DFT results

GGA-PBEsol gives a (1 1 0)-oriented surface of tetragonal W5As4 in No. 87 (film 13.6 angstroms in thickness) a γ_surf of 1.2 J/m2.
r²SCAN gives a bismuth-on-antimony substitution (3-fold site) in monoclinic BaSb3 in No. 12 (on 1 of 24 sublattice sites) a lattice parameter a of 10.93 Å, a b lattice parameter of 8.655 Å, a c of 6.570 Å, an average distance from the dopant site to its 3 nearest neighbors of 2.946 Å and an atomic volume change ΔΩ/Ω0 of 0.289 %.
HSE gives a (1 1 0)-oriented surface of tetragonal CuYP in No. 109 (film 4.1 angstroms in thickness) (remark: doubtful: it includes the strain energy of another functional's geometry) a γ_surf of 1.4 J/m2.
r2SCAN+D3(BJ) gives Hf2Nb2Se3STe4 in P1 (remark: doubtful: the average over energy may be far from the value at the Fermi level itself, and can even change the other way) a density of states within about 0.4 eV of the Fermi energy of 0.476 states/eV per atom.
r²SCAN gives the (11-20) surface of Ba4Rh2AuZn in P-6m2 (9.0 Å film) a γ_surf of 0.5 J/m2.
HSE predicts that a (1 0 0)-oriented surface of tetragonal GaAs in No. 136 (film 13.8 angstroms in thickness) has an E_vac − E_VBM of 5.5 eV. In the lab, GaAs (F-43m) shows an ionisation energy of 5.34 eV (single crystal, (100) face, c(4x4) reconstruction).
PBEsol+D3 predicts that triclinic Cd3B2O6 in No. 2 has a calculated width of the largest electronic gap close to EF of 1.665 eV and a calculated energy gap between occupied and unoccupied states of 1.665 eV.
r2SCAN+D4 gives a neutral antimony self-interstitial in triclinic In7As2Sb5 in No. 1 (supercell size: 42 atoms) (remark: doubtful: the moment doesn't fit the electron count, so bands are partly filled on this k-mesh) a total magnetic moment per cell of 0.750 Bohr magnetons and a largest on-site spin moment of 0.181 Bohr magnetons.
r²SCAN predicts that a nickel-on-palladium substitution in orthorhombic Pd2B in No. 58 (25% Ni substitution) has a density of states within about 0.4 eV of the Fermi energy of 0.283 states/eV per atom.
HSE predicts that a cadmium-on-mercury substitution in tetragonal HgCuAgGeSe4 in No. 82 (on 1 of 4 sublattice sites) has a calculated width of the largest electronic gap close to EF of 0.490 eV and a calculated energy gap between occupied and unoccupied states of 0.490 eV.
HSE12s predicts that neutral antisite selenium on the cobalt sublattice in tetragonal PdCo4Se8 in No. 119 (supercell size: 26 atoms) has a density of states within about 0.4 eV of the Fermi energy of 0.355 states/eV per atom.
BEEF-vdW gives a gallium-on-nickel substitution in hexagonal NiNb3Se6 in No. 182 (on 1 of 4 sublattice sites) (remark: not the ground state) a density of states within about 0.4 eV of the Fermi energy of 0.589 states/eV per atom, a spin polarisation near the Fermi level of 0.07 %, a total magnetic moment per cell of 4.583 Bohr magnetons and a largest on-site spin moment of 0.810 Bohr magnetons.